DFT results

Cu3Au-type HfRh₃, r2SCAN structure; HSE; ρ₀λ product (constant mean free path approximation): 8.06 ×10⁻¹⁶ Ω m²
δ-Pd₂Al₃, r2SCAN structure; GGA-PBEsol; resistivity–mean free path product for transport along a, constant-λ approximation: 12.6 ×10⁻¹⁶ Ω m²; ρ₀λ product along c (constant mean free path approximation): 18.6 ×10⁻¹⁶ Ω m²; ρλ product (constant mean free path, from the direction-averaged conductivity): 14.1 ×10⁻¹⁶ Ω m²
Mo1 Ni1 P2 in P6₃/mmc, r2SCAN structure; r²SCAN; resistivity–mean free path product for transport along a, constant-λ approximation: 21.2 ×10⁻¹⁶ Ω m²; ρ₀λ product along c (constant mean free path approximation): 20.2 ×10⁻¹⁶ Ω m²; ρλ product (constant mean free path, from the direction-averaged conductivity): 20.9 ×10⁻¹⁶ Ω m²
B2 CaPd, r2SCAN structure; r2SCAN + SOC; ρ₀λ product (constant mean free path approximation): 17.1 ×10⁻¹⁶ Ω m²
RhSi in Pnma; LAK (remark: not checked against measurements); resistivity–mean free path product for transport along a, constant-λ approximation: 111 ×10⁻¹⁶ Ω m²; resistivity–mean free path product for transport along b, constant-λ approximation: 16.8 ×10⁻¹⁶ Ω m²; ρ₀λ product along c (constant mean free path approximation): 30.3 ×10⁻¹⁶ Ω m²; direction-averaged ρ₀λ product (constant mean free path approximation): 29.5 ×10⁻¹⁶ Ω m²
CuSe in Cmcm, r2SCAN structure, axes a < b < c; LAK; resistivity–mean free path product for transport along a, constant-λ approximation: 16.3 ×10⁻¹⁶ Ω m²; resistivity–mean free path product for transport along b, constant-λ approximation: 18.4 ×10⁻¹⁶ Ω m²; ρ₀λ product along c (constant mean free path approximation): 128 ×10⁻¹⁶ Ω m²; ρλ product (constant mean free path, from the direction-averaged conductivity): 24.3 ×10⁻¹⁶ Ω m²
NbPd2 in Immm; RPBE (remark: not checked against measurements); resistivity–mean free path product for transport along a, constant-λ approximation: 6.34 ×10⁻¹⁶ Ω m²; resistivity–mean free path product for transport along b, constant-λ approximation: 8.32 ×10⁻¹⁶ Ω m²; ρ₀λ product along c (constant mean free path approximation): 16.0 ×10⁻¹⁶ Ω m²; direction-averaged ρ₀λ product (constant mean free path approximation): 8.81 ×10⁻¹⁶ Ω m²
Cu1 Ge6 La2 in Amm2, r2SCAN structure, axes b < a < c; r²SCAN; resistivity–mean free path product for transport along a, constant-λ approximation: 22.3 ×10⁻¹⁶ Ω m²; resistivity–mean free path product for transport along b, constant-λ approximation: 19.1 ×10⁻¹⁶ Ω m²; ρ₀λ product along c (constant mean free path approximation): 49.7 ×10⁻¹⁶ Ω m²; ρλ product (constant mean free path, from the direction-averaged conductivity): 25.6 ×10⁻¹⁶ Ω m²
skutterudite SrRu₄Sb₁₂, r2SCAN structure; GGA-PBEsol; ρ₀λ product (constant mean free path approximation): 49.6 ×10⁻¹⁶ Ω m²
Hf1 Os1 Si1 in Ima2, r2SCAN structure, axes c < a < b; r²SCAN; resistivity–mean free path product for transport along a, constant-λ approximation: 17.5 ×10⁻¹⁶ Ω m²; resistivity–mean free path product for transport along b, constant-λ approximation: 70.7 ×10⁻¹⁶ Ω m²; ρ₀λ product along c (constant mean free path approximation): 53.5 ×10⁻¹⁶ Ω m²; ρλ product (constant mean free path, from the direction-averaged conductivity): 33.4 ×10⁻¹⁶ Ω m²
Cu1 Pb1 Y1 in P6₃mc, r2SCAN structure; r2SCAN + SOC; resistivity–mean free path product for transport along a, constant-λ approximation: 67.5 ×10⁻¹⁶ Ω m²; ρ₀λ product along c (constant mean free path approximation): 147 ×10⁻¹⁶ Ω m²; ρλ product (constant mean free path, from the direction-averaged conductivity): 82.3 ×10⁻¹⁶ Ω m²
MnP-type platinum monosilicide; LAK (remark: not checked against measurements; the lattice has imaginary phonons at 295 K in one or more functionals); resistivity–mean free path product for transport along a, constant-λ approximation: 15.1 ×10⁻¹⁶ Ω m²; resistivity–mean free path product for transport along b, constant-λ approximation: 17.4 ×10⁻¹⁶ Ω m²; ρ₀λ product along c (constant mean free path approximation): 18.7 ×10⁻¹⁶ Ω m²; direction-averaged ρ₀λ product (constant mean free path approximation): 16.9 ×10⁻¹⁶ Ω m²